{"compound": "Ba3As2S8", "space_group": "P-3m1", "method": "PBEsol", "speed of sound (shear waves, polycrystal) [km s⁻¹]": 2.074, "Debye temperature from elastic constants [K]": 233.1}
{"compound": "Ni2Co3Rh2Ir", "space_group": "No. 12", "method": "MACE-MPA-0 (machine-learned potential)", "speed of sound (shear waves, polycrystal) [km s⁻¹]": 3.268, "Debye temperature from elastic constants [K]": 467.4}
{"compound": "YLa2Sb3O8I2", "space_group": "No. 107", "method": "SevenNet-l3i5 (machine-learned potential)", "speed of sound (shear waves, polycrystal) [km s⁻¹]": 2.110, "Debye temperature from elastic constants [K]": 261.7}
{"compound": "ordered KI0.25Cl0.75", "space_group": "No. 221", "method": "PET-OMAD-S (machine-learned potential)", "speed of sound (shear waves, polycrystal) [km s⁻¹]": 1.893, "Debye temperature from elastic constants [K]": 193.3}
{"compound": "HgBe3Te2S2", "space_group": "No. 35", "method": "WC", "speed of sound (shear waves, polycrystal) [km s⁻¹]": 2.376, "Debye temperature from elastic constants [K]": 287.6}
{"compound": "CuCoLa2O6", "space_group": "No. 148", "method": "PBEsol", "speed of sound (shear waves, polycrystal) [km s⁻¹]": 2.718, "Debye temperature from elastic constants [K]": 407.5}
{"compound": "Zn2HgMgTe2Se2", "space_group": "No. 5", "method": "PET-OMat-S+D3(BJ) (machine-learned potential)", "speed of sound (shear waves, polycrystal) [km s⁻¹]": 1.767, "Debye temperature from elastic constants [K]": 194.7}
{"compound": "Zn2Si2PSb3", "space_group": "No. 5", "method": "PBEsol", "speed of sound (shear waves, polycrystal) [km s⁻¹]": 2.707, "Debye temperature from elastic constants [K]": 307.5}
{"compound": "NbTa3In4O16", "space_group": "No. 5", "method": "MACE-MPA-0 (machine-learned potential)", "speed of sound (shear waves, polycrystal) [km s⁻¹]": 2.910, "Debye temperature from elastic constants [K]": 417.6}
{"compound": "VMoIr10", "space_group": "Imm2", "method": "SevenNet-0 (machine-learned potential)", "speed of sound (shear waves, polycrystal) [km s⁻¹]": 1.912, "Debye temperature from elastic constants [K]": 264.1}
{"compound": "Al2Co3Cu", "space_group": "No. 123", "method": "PBEsol", "speed of sound (shear waves, polycrystal) [km s⁻¹]": 3.809, "Debye temperature from elastic constants [K]": 565.6}
{"compound": "PdNi5Co8Fe2", "space_group": "No. 8", "method": "EAM (force field)", "speed of sound (shear waves, polycrystal) [km s⁻¹]": 2.598, "Debye temperature from elastic constants [K]": 385.8}